r²SCAN predicts that ZrTaPtGe₂ in #8 (remark: doubtful: the cell and its end members may not have kept one structure) has a mixing energy relative to Zr₂PtGe₂ and Ta₂PtGe₂ in the C2/m structure of 26.52 meV/atom.